Task: estimate the r2SCAN+rVV10 result for the etch step *WCl3 + *Cl → WCl4(g) (the W is an adatom, and takes Cl from the terrace) on W(110) with 0.9×10¹⁴ Cl/cm² on its terrace (1.13 nm^2 surface supercell) (remark: the open-shell product is less sure).
Answer: ΔZPE of reaction with the products at infinite separation -0.05 eV

Q: What does r2SCAN+rVV10 give for the etch step *PtF5 + *F → PtF6(g) (the Pt is an adatom, and takes F from the terrace) on Pt(111) with 8.4 F per nm² on its terrace (1.07 nm² cell) (remark: its electronic state is in doubt; the initial surface has a lower form; the open-shell product is less sure)?
A: The ΔZPE of reaction with the products at infinite separation is -0.01 eV.

Task: estimate the r2SCAN+rVV10 result for the etch step (*Si)Si(OH)3 + H2O(g) + H2O(g) → *SiH + H2O(g) + Si(OH)4(g) (H2O breaking the last Si-Si back bond, with a second H2O as the proton's relay; once the site has reacted with 2 H2O) on Si(111), with one H on each top Si atom (1.15 nm² cell) (remark: may include the relief of strain in an etched pit).
Answer: ZPVE term in ΔE_r (sep. reactants → sep. products) 0.00 eV

Task: estimate the r2SCAN+rVV10 result for the reaction Hf(NMe2)3* → Hf(NMe2)2* + NMe2* (further dissociation; following Hf(NMe2)4 → Hf(NMe2)3* + NMe2*; the grafted Hf is bonded to one N of the surface) on bare β-Si3N4(0001) (periodic surface cell, 1.50 nm²) (remark: other bonds change too; the initial surface has a lower form).
Answer: change in zero-point energy on reaction 0.01 eV